Computed values

formula, symmetry, case, functional, remark, "nearest-neighbour P–Mg distance, charge state -3 [Å]"
MgO, No. 225, interstitial P, HSE06, the guest may have taken a host atom's site; this charge state isn't settled, 2.27